First-principles data

Crystal	System	Functional	Remark	Result
ligand redistribution SiCl2(CH2CH3)2(g) + Zn(C2H5)2(g) → SiCl(CH2CH3)3(g) + Zn(C2H5)Cl(g)	-	ωB97M-V//ωB97X-D3(BJ)	not checked against measurements	H(TS) − H(separated reactants) at 298 K on the singlet (S = 0) surface 110.4 kJ/mol
gas-phase proton-transfer reaction GeCl3OCH3 + CH3OH → GeCl2(OCH3)2 + HCl	-	CCSD(T)//ωB97X-D3(BJ)	the same calculation in ωB97M-V missed its lab check on activation energies; its basis overbinds saddles with such heavy atoms, so the barrier is probably too low	H(TS) − H(separated reactants) at 298 K on the singlet (S = 0) surface 59.2 kJ/mol
the gas-phase protolysis W(OH)Cl4 + H2O → W(OH)2Cl3 + HCl	-	r²SCAN-D4//ωB97X-D3(BJ)	the same calculation in ωB97M-V missed its lab check on activation energies; the saddle lies below the separated products; strong spin-orbit coupling is left out	activation enthalpy at 298 K relative to the separated reactants on the doublet surface -11.2 kJ/mol
gas-phase reaction Hf(CH3)2Cp2 + SiH(NH2)3 → HfH(CH3)2Cp + Si(NH2)3(cyclo[CHCHCHCHCH])	second reactant: a molecular model of a hydride on nitride; surface modeled: silicon nitride	ωB97M-V//ωB97X-D3(BJ)	not checked against measurements; the saddle lies below the separated products; another of the model's groups binds in the highest saddle, which may lie too low	H(TS) − H(separated reactants) at 298 K on the singlet (S = 0) surface 140.9 kJ/mol
gas-phase silylation NbH3Cp2 + SiH4 → NbH2(SiH3)Cp2 + H2	-	PBE0-D3(BJ)//ωB97X-D3(BJ)	not checked against measurements; a lower saddle may exist	H(TS) − H(separated reactants) at 298 K on the singlet (S = 0) surface 188.0 kJ/mol
gas-phase proton-transfer reaction MoCl3F + HF → MoCl2F2 + HCl	-	PW6B95-D3(BJ)//ωB97X-D3(BJ)	the same calculation in ωB97M-V missed its lab check on activation energies	ΔH‡(298 K) relative to separated reactants on the triplet surface 41.5 kJ/mol
gas-phase protolysis MoHCp(CO)3 + N2H4 → Mo(NH2NH)Cp(CO)3 + H2	-	PW6B95-D3(BJ)//ωB97X-D3(BJ)	the same calculation in ωB97M-V missed its lab check on activation energies; part of the path wasn't followed, so the barrier may be higher	H(TS) − H(separated reactants) at 298 K on the singlet (S = 0) surface 235.4 kJ/mol
gas-phase ligand exchange PtH2(CH3)Cp + SiH4 → PtH3Cp + SiH3CH3	-	PBE0-D3(BJ)//ωB97X-D3(BJ)	not checked against measurements; part of the path wasn't followed, so the barrier may be higher; a far lower saddle may exist	H(TS) − H(separated reactants) at 298 K on the singlet (S = 0) surface 158.6 kJ/mol
gas-phase proton-transfer reaction SiH2IOCH3 + CH3OH → SiH2(OCH3)2 + HI	-	PBE0-D3(BJ)//ωB97X-D3(BJ)	the same calculation in ωB97M-V missed its lab check on activation energies	H(TS) − H(separated reactants) at 298 K on the singlet (S = 0) surface 33.8 kJ/mol
the gas-phase protolysis Pt(CH3)(cod)F + HF → Pt(cod)F2 + CH4	cod: 1,5-cyclooctadiene	r²SCAN-D4//ωB97X-D3(BJ)	the same calculation in ωB97M-V missed its lab check on activation energies	H(TS) − H(separated reactants) at 298 K on the singlet (S = 0) surface 96.8 kJ/mol
gas-phase proton-transfer reaction Si(CH3)2(OH)2 + H2O → Si(CH3)(OH)3 + CH4	-	PBE0-D3(BJ)//ωB97X-D3(BJ)	the same calculation in ωB97M-V missed its lab check on activation energies	H(TS) − H(separated reactants) at 298 K on the singlet (S = 0) surface 155.5 kJ/mol
the gas-phase oxidative addition PtCl2(CO) + H2S → PtH(SH)Cl2(CO)	-	r²SCAN-D4//ωB97X-D3(BJ)	the same calculation in ωB97M-V missed its lab check on activation energies	H(TS) − H(separated reactants) at 298 K on the singlet (S = 0) surface -37.2 kJ/mol
gas-phase abstraction Ru(cymene)(tmm) + F → Ru(cyclo[C(CH(CH3)2)CHCHC(CH2)CHCH])(tmm) + HF	cymene: p-cymene, tmm: trimethylenemethane	ωB97M-V//ωB97X-D3(BJ)	this method missed its lab check on activation energies	activation enthalpy at 298 K relative to the separated reactants on the doublet surface -158.3 kJ/mol
protolytic cleavage of a ligand from MoF5 by HN(CH3)2 yielding Mo(N(CH3)2)F4 and HF in the gas phase	-	r²SCAN-D4//ωB97X-D3(BJ)	the same calculation in ωB97M-V missed its lab check on activation energies	activation enthalpy at 298 K relative to the separated reactants on the doublet surface -21.9 kJ/mol
gas-phase proton-transfer reaction MoI4 + HCOOH → Mo(HCOO)I3 + HI	-	PW6B95-D3(BJ)//ωB97X-D3(BJ)	the same calculation in ωB97M-V missed its lab check on activation energies	ΔH‡(298 K) relative to separated reactants on the triplet surface 38.2 kJ/mol
ligand redistribution SiF2(CH2CH3)2(g) + Zn(C2H5)2(g) → SiF(CH2CH3)3(g) + Zn(C2H5)F(g)	-	PBE0-D3(BJ)//ωB97X-D3(BJ)	not checked against measurements	H(TS) − H(separated reactants) at 298 K on the singlet (S = 0) surface 105.9 kJ/mol
gas-phase reaction Hf(N(CH3)2)3Cp + SiH(NH2)3 → HfH(N(CH3)2)3 + Si(NH2)3(cyclo[CHCHCHCHCH])	second reactant: a molecular model of a hydride on nitride; surface modeled: silicon nitride	PBE0-D3(BJ)//ωB97X-D3(BJ)	not checked against measurements; the saddle lies below the separated products; another of the model's groups binds in the highest saddle, which may lie too low	H(TS) − H(separated reactants) at 298 K on the singlet (S = 0) surface 113.7 kJ/mol
ligand redistribution ZnCl2(g) + SiH(CH3)3(g) → ZnHCl(g) + SiCl(CH3)3(g)	-	ωB97M-V//ωB97X-D3(BJ)	not checked against measurements	H(TS) − H(separated reactants) at 298 K on the singlet (S = 0) surface 74.5 kJ/mol
gas-phase proton-transfer reaction TaBr5 + H2O2 → Ta(OOH)Br4 + HBr	-	r²SCAN-D4//ωB97X-D3(BJ)	the same calculation in ωB97M-V missed its lab check on activation energies	H(TS) − H(separated reactants) at 298 K on the singlet (S = 0) surface -3.0 kJ/mol
gas-phase silylation MoO2(acac)2 + SiHCl3 → MoO2(SiCl3)(acac) + Hacac	Hacac: acetylacetone (enol), acac: acetylacetonate	PW6B95-D3(BJ)//ωB97X-D3(BJ)	not checked against measurements; a far lower saddle may exist	H(TS) − H(separated reactants) at 298 K on the singlet (S = 0) surface 190.0 kJ/mol
gas-phase reaction of IrH(PF3)3 with Si2H6 giving the oxidative-addition product IrH(SiH3)2(PF3)3	-	PW6B95-D3(BJ)//ωB97X-D3(BJ)	the same calculation in ωB97M-V missed its lab check on activation energies	H(TS) − H(separated reactants) at 298 K on the singlet (S = 0) surface -11.9 kJ/mol
ligand redistribution MoH(O)2F(g) + SiH4(g) → MoH2(O)2(g) + SiH3F(g)	-	ωB97M-V//ωB97X-D3(BJ)	not checked against measurements	H(TS) − H(separated reactants) at 298 K on the singlet (S = 0) surface 60.8 kJ/mol
gas-phase proton-transfer reaction SiCl(CH3)(NH2)2 + NH3 → SiCl(NH2)3 + CH4	-	PW6B95-D3(BJ)//ωB97X-D3(BJ)	the same calculation in ωB97M-V missed its lab check on activation energies	H(TS) − H(separated reactants) at 298 K on the singlet (S = 0) surface 153.5 kJ/mol
the gas-phase protolysis SnH3(CH3) + H2 → SnH4 + CH4	-	r²SCAN-D4//ωB97X-D3(BJ)	the same calculation in ωB97M-V missed its lab check on activation energies	H(TS) − H(separated reactants) at 298 K on the singlet (S = 0) surface 269.4 kJ/mol
ligand redistribution CoCl2(g) + SiH2I2(g) → CoClI(g) + SiH2ClI(g)	-	r²SCAN-D4//ωB97X-D3(BJ)	not checked against measurements	quartet-path enthalpy barrier at 298 K measured from the separated reactants 6.2 kJ/mol
gas-phase ligand exchange SiH(N(CH3)2)3 + AlCl3 → SiCl(N(CH3)2)3 + AlHCl2	-	ωB97M-V//ωB97X-D3(BJ)	not checked against measurements; the saddle lies below the separated products	H(TS) − H(separated reactants) at 298 K on the singlet (S = 0) surface 17.2 kJ/mol
the gas-phase protolysis Ru(MeCp)2 + N2H4 → Ru(NH2NH)(MeCp) + MeCpH	MeCpH: 1-methylcyclopentadiene	PBE0-D3(BJ)//ωB97X-D3(BJ)	the same calculation in ωB97M-V missed its lab check on activation energies; the saddle lies below the separated products; part of the path wasn't followed, so the barrier may be higher	H(TS) − H(separated reactants) at 298 K on the singlet (S = 0) surface 179.6 kJ/mol
gas-phase reaction CoCp2 + Si(OCH3)(OSiH3)3 → Co(CH3O)Cp + Si(OSiH3)3(cyclo[CHCHCHCHCH])	second reactant: a molecular model of a methoxy group; surface modeled: silica	PBE0-D3(BJ)//ωB97X-D3(BJ)	not checked against measurements; the saddle lies below the separated products; another of the model's groups binds in the highest saddle, which may lie too low	quartet-path enthalpy barrier at 298 K measured from the separated reactants 111.7 kJ/mol
gas-phase proton-transfer reaction TaCl5 + CH3SH → Ta(CH3S)Cl4 + HCl	-	CCSD(T)//ωB97X-D3(BJ)	the same calculation in ωB97M-V missed its lab check on activation energies; its basis overbinds saddles with such heavy atoms, so the barrier is probably too low	H(TS) − H(separated reactants) at 298 K on the singlet (S = 0) surface 16.2 kJ/mol
the gas-phase ligand exchange CrO2Cl2 + Al(N(CH3)2)3 → CrO2(N(CH3)2)Cl + Al(N(CH3)2)2Cl	-	PBE0-D3(BJ)//ωB97X-D3(BJ)	not checked against measurements; part of the path wasn't followed, so the barrier may be higher	H(TS) − H(separated reactants) at 298 K on the singlet (S = 0) surface -32.1 kJ/mol
gas-phase proton-transfer reaction SnCl4 + CH3CH2OH → Sn(CH3CH2O)Cl3 + HCl	-	ωB97M-V//ωB97X-D3(BJ)	this method missed its lab check on activation energies; the saddle lies below the separated products	H(TS) − H(separated reactants) at 298 K on the singlet (S = 0) surface 40.5 kJ/mol
ligand redistribution SiBr4(g) + SiH(CH3)3(g) → SiHBr3(g) + SiBr(CH3)3(g)	-	r²SCAN-D4//ωB97X-D3(BJ)	not checked against measurements	H(TS) − H(separated reactants) at 298 K on the singlet (S = 0) surface 152.1 kJ/mol